Within rev-vdW-DF2, the reaction Co(acac)* + H* → Co* + Hacac* on Co/Si-terminated CoSi(100) (Hacac: acetylacetone (enol), acac: acetylacetonate) (remark: the saddle is only one stage's, and another may be higher; DFT didn't follow the whole path) is found to have a Co-O bond length in the transition state (breaking bond) of 2.06 angstrom, a d(O–H) at the transition state for the incipient bond of 0.98 angstrom, a TS imaginary mode frequency with a frozen slab (absolute value) of 70 cm^-1, a net charge on the adsorbate at the saddle point (Bader partitioning) of -1.10 e and a ΔZPE‡ (forward) of 0.11 eV.
Within rev-vdW-DF2, the reaction Co(acac)* → Co* + acac* on Co(0001) (acac: acetylacetonate) (remark: the saddle has no imaginary mode on a rigid slab) is found to have a Co-O bond length in the transition state (breaking bond) of 2.71 angstrom, a net charge on the adsorbate at the saddle point (Bader partitioning) of -1.04 e and a ΔZPE‡ (forward) of 0.01 eV.
Within rev-vdW-DF2, the reaction Co(CO)3* → Co(CO)2* + CO* on Al/Co-terminated CoAl(110) (remark: an earlier saddle may be higher) is found to have a Co-O bond length in the transition state (breaking bond) of 2.69 angstrom, a TS imaginary mode frequency with a frozen slab (absolute value) of 123 cm^-1, a net charge on the adsorbate at the saddle point (Bader partitioning) of -1.09 e and a ΔZPE‡ (forward) of -0.05 eV.